Simulation summary

According to LAK on r2SCAN geometries, an O atom (bonded to 1 In and 3 Ga at 1.98 to 2.29 Å) in amorphous In-Ga-O with In:Ga = 1:5 (undefected host, quenched structure no. 1) (remark: such values missed their lab check; a learned potential made the glass; the sign means little, as η is near 1) has a quadrupole coupling C_Q of ¹⁷O of -0.78 MHz. According to HSE06//r2SCAN+rVV10, the reaction HF(g) → HF(surface, split or whole) on hydroxylated MgO(111) surface (13.1 bridging OH per nm²) after adsorption of 1.1 HF per nm² (surface area of 0.92 nm² per cell) (remark: not checked against measurements; a rebuilt layer, which a real surface needn't reach) has a mean reaction energy (from zero up to this coverage) of -1.42 eV. At the r2SCAN+rVV10 level, the reaction N-H* + MoCl5 → N-MoCl4* + HCl at a full inhibitor layer of acetic acid (bound by AcOH + NH2* → C2H3O2* + NH3; 4.3 per nm²) on amorphous Si3N4 with 4.3×10¹⁴ cm⁻² NH2 and 4.3×10¹⁴ cm⁻² NH (A = 1.16 nm² per cell) (remark: not checked against measurements; a higher saddle may lie on the way; from a constrained structure, not a true saddle; its edge-sharing tetrahedra may be unusually reactive; one patch of a glass that a learned potential made; the slab has a lower form) shows a transition-state energy (relative to the separated reactants) of -0.48 eV, an activation barrier (from the adsorbed state) of 0.38 eV and a shift of the transition-state energy by the inhibitor (inhibited less uninhibited surface, each at its best site) of 0.51 eV. At the r2SCAN+rVV10 level, the reaction Zr* + 4 F* + 3 HCl(g) → Zr vacancy + ZrFCl3(g) + 3 HF(g) at a top Zr atom (originally bonded to 6 F) on β-ZrF4(-111) (1.80 nm² cell) (remark: this method missed its lab check on which materials etch) shows an overall reaction energy per atom removed of 3.34 eV. According to RPBE + transition-state theory with r2SCAN vibrations, an adatom of palladium on the Pd–Si-terminated (11-21) facet of Pd2Si in the Fe2P structure (lowest-energy displacement pattern found for the top atoms in the termination's own unit cell) (remark: the same calculation in r2SCAN missed its lab check on pure metals' adatoms; the vibrations may not be converged with the k-points; the crystal distorts easily, so it may depend on the cell; may be far off, as the crystal is nearly unstable; the path runs obliquely to this direction) has a log10 of the defect's own diffusion coefficient in cm²/s at 300 °C (along [11-2]) of -7.2, a log10 of the surface mass-transport diffusivity δD in cm³/s at 100 °C (along [11-2], stoichiometric crystal) of -26.0, a log10 of the surface mass-transport diffusivity δD in cm³/s at 300 °C (along [11-2], stoichiometric crystal) of -20.0 and a log10 of the surface mass-transport diffusivity δD in cm³/s at 400 °C (along [11-2], stoichiometric crystal) of -18.3. At the PBEsol ΔSCF on r2SCAN+rVV10 geometries level, a Cl atom (in ClSi; bonded to Si) of reacted SiH3Cl (split into ClSi (on Ru) and 3 × H (on Ru)) on bare Ru(0001) slab (at a coverage of 0.99/nm²) (remark: its lab check passed, but had no case like this; other products may be lower) shows a core-level Cl 2p3/2 binding energy (from the Fermi level, calibrated to one measured line) of 199.12 eV. According to ωB97M-V//ωB97X-D3(BJ), the gas-phase dissociation GaF3(thf)⁺ (in loosely held pieces) → GaF2(thf) + F⁺ (thf: tetrahydrofuran) (remark: not checked against measurements) has a dissociation energy at 0 K of 12.66 eV. At the r2SCAN+rVV10 level, a surface O atom (bonded to 2 Al, and to Si of the adsorbate; accepting an H bond from O; 0.1 Å above the adsorbate-free surface's top heavy atom) beside the adsorbed product of the step O-H* + SiH2(NHtBu)2 → O-SiH2(NHtBu)* + tBuNH2 on hydroxylated α-Al2O3(0001) slab carrying 15.3 bridging OH groups per square nanometer of surface (at a coverage of 0.73/nm²) (remark: the product may have lower forms) shows a shortest bond length O-Al of 1.84 Å, a longest bond length O-Al of 2.01 Å, a bond length O-Si (to the adsorbate) of 1.63 Å and a hydrogen-bond length from H to its acceptor (accepted from O) of 2.23 Å. At the ωB97X-D3(BJ) level, gaseous SeEt2⁺ (doublet, cation of: diethylselenium) shows a Hirshfeld charge on the Se atom of 0.52 e, a Hirshfeld charge on each ethyl ligand of 0.24 e, a Hirshfeld spin population on the Se atom of 0.85 and a Hirshfeld spin population on each ethyl ligand of 0.07. At the r2SCAN level, an O atom (bonded to 1 In and 2 Ga; 2.85 Å from the defect) at an O vacancy (charge 0; the missing O was bonded to 1 In, 2 Ga and 1 Zn; nearest metals In at 1.6 Å, Zn at 2.0 Å, Ga at 2.3 Å, Ga at 2.5 Å and Ga at 2.8 Å) in InGaZnO4 in the amorphous phase (remark: such values missed their lab check; a learned potential made the glass) shows a quadrupole coupling C_Q of ¹⁷O of 5.65 MHz and a field-gradient asymmetry η of 0.11. According to ωB97M(2)//PBE0-D3(BJ), the gas-phase reaction BiH2(OSiMe3) → BiH + SiMe3(OH) (remark: not checked against measurements; the products need a change of spin) has an activation enthalpy at 298 K (one step) of 157.0 kJ/mol. According to rev-vdW-DF2, AlH(N(CH3)3) adsorbed on Pt(111) (remark: this method missed its lab check; a pose with a barely broken bond is lower; some starts fell apart, so it may be short-lived) has a formation energy (against Al(s), CH4(g), NH3(g) and H2(g)) of -0.69 eV. According to transition-state theory on optB88-vdW//r2SCAN+rVV10, 1,3-diisopropylimidazol-2-ylidene adsorbed on Cu(111) (clean surface) (A = 1.48 nm² per cell) (remark: not checked against measurements) has a Arrhenius activation energy of molecular desorption (250 °C) of 2.04 eV, a log10 of the rate constant of molecular desorption in s⁻¹ (150 °C) of -6.4, a log10 of the rate constant of molecular desorption in s⁻¹ (250 °C) of -1.7, a log10 of the rate constant of molecular desorption in s⁻¹ (350 °C) of 1.4 and a log10 of the rate constant of molecular desorption in s⁻¹ (450 °C) of 3.6. According to transition-state theory on HSE06-D3(BJ)//r2SCAN+rVV10, the reaction Ge2H6(g) + H* → GeH3* + GeH4(g) (exchange with a surface group; the molecule's Ge atom gives one of its own H atoms to the leaving group, and takes the surface's) at a surface Si atom at a step's edge on H-covered Si(001)-2×1 with unrebonded SB steps (4.73 nm² cell) (remark: not checked against measurements) has a log10 of the rate constant of crossing the barrier in s⁻¹ (from the adsorbed state, 800 °C) of 6.1 and a log10 of the rate constant of crossing the barrier in s⁻¹ (from the adsorbed state, 1000 °C) of 7.2. According to rev-vdW-DF2, SiHCl3 adsorbed on the Si-terminated C54 TiSi2(111) surface (remark: this method missed its lab check; an adsorbed state has a lower form, perhaps behind a barrier; a pose with a barely broken bond is lower; some starts fell apart, so it may be short-lived) has an adsorption energy (negative if bound) of -0.37 eV and a formation energy (against HCl(g), SiH4(g) and H2(g)) of -2.79 eV. According to RPBE, the •Si≡N3 defect near the interface of Si3N4 on polar-face Al0.25Ga0.75N (5.1 Å into the amorphous Si3N4 from interface 2, the N face, (000-1), of Al0.25Ga0.75N against Si3N4, total charge 0, reaction: Si• + HF → Si-F + H) (remark: one path at one site in one model; not checked against measurements) has an energy of the final state relative to the neutral dangling bond alone and HF in the gas of 0.29 eV and a reaction energy from separated reactants to separated products of -0.08 eV. According to r2SCAN, an O atom (bonded to 1 In, 1 Ga and 1 Zn; 3.20 Å from the defect) at interstitial H (charge -1; as a hydroxyl; nearest metals Ga at 2.4 Å, Ga at 2.4 Å, In at 2.6 Å, In at 2.6 Å and Ga at 3.0 Å) in amorphous indium gallium zinc oxide with an atomic ratio of In:Ga:Zn = 1:3:2 (remark: such values missed their lab check; a learned potential made the glass; it may ionize in a larger cell; metals trap two of the electrons, and in HSE06 such forms are almost never as stable as charge +1) has a quadrupole coupling C_Q of ¹⁷O of 4.96 MHz and a field-gradient asymmetry η of 0.28. At the rev-vdW-DF2//r2SCAN+rVV10 level, the reaction O-[C6H15Si]* + MoCl5 → O-MoCl4* + [C6H15Si]Cl at a full inhibitor layer of (tert-butyl)(dimethylamino)dimethylsilane (bound by SiMe2(tBu)(NMe2) + H* → SiC6H15* + C2H7N; 2.1 per nm²) on a-SiO2 (4.1 OH/nm²) (A = 1.45 nm² per cell) (remark: not checked against measurements; one patch of a glass that a learned potential made; the slab has a lower form) shows a reaction energy (from the separated reactants to the adsorbed products) of 1.39 eV and a reaction energy (from the separated reactants to the separated products) of 0.25 eV. According to optB88-vdW//rev-vdW-DF2, the reaction SiH3F* → SiH2F* + H* on Mo(111) (remark: the same calculation in rev-vdW-DF2 missed its lab check; it probably has a faster way to split) has an activation barrier from the adsorbed reactant of 0.03 eV and an energy of the transition state relative to the gas-phase reactant of -1.36 eV. According to r2SCAN, a Zn atom (bonded to 4 O; 3.40 Å from the defect) at an O vacancy holding two H (charge +2; as one H on metal and a hydroxyl; the missing O was bonded to 3 In; nearest metals In at 2.0 Å, In at 2.3 Å, In at 2.6 Å, In at 2.9 Å and In at 3.3 Å) in amorphous indium gallium zinc oxide with an atomic ratio of In:Ga:Zn = 5:1:6 (remark: not checked against measurements; a learned potential made the glass; without the cell's charged background, about 0.2 eV higher per unit of positive charge; with the core hole its sign may differ) has an initial-state Zn 1s binding-energy shift (relative to its element's mean in the defect-free film) of 0.14 eV and an initial-state Zn 1s binding-energy shift (relative to the same atom without the defect) of -0.04 eV. At the r2SCAN level, a hydrogen interstitial defect in wurtzite gallium(III) nitride (P6_3mc) (trigonal C_3v center, charge q = -1) shows a mean distance from H to 3 Ga neighbours (for the defect's H) of 1.824 Å and a net spin moment of 0 μB. At the r2SCAN with HSE06 band edges level, Pb on Zn's site in wurtzite ZnO (P63mc) shows a zero phonon line (hole capture at charge 0) of 1.48 eV, a relaxation energy (hole capture at charge 0) of 0.62 eV, a mean phonon energy (hole capture at charge 0) of 47 meV, a lower bound on the Huang Rhys factor (hole capture at charge 0) of 13.1, a classical barrier to nonradiative capture (hole capture at charge 0) of 0.30 eV and an emission width at 300 K (hole capture at charge 0) of 0.47 eV. According to B3LYP-D4/C-PCM, the aqueous oxidation of the Si-Si bond of SiF-Si across the dimer of a nine-atom cage cut from Si(100) and capped with H (a cluster model of silicon) by H2O2 (3 further explicit waters, etchant at 1 mol/L, multistep oxidation) (remark: this method missed its lab check) has a Gibbs energy rise at 25 °C (between the two points that set ωB97M-V's barrier) of 80.0 kJ/mol. According to r2SCAN, Cl on O's site in YAG (Y3Al5O12) (Ia-3d) has a unpaired electrons (charge +1) of 0.0 and a unpaired electrons (charge 0) of 1.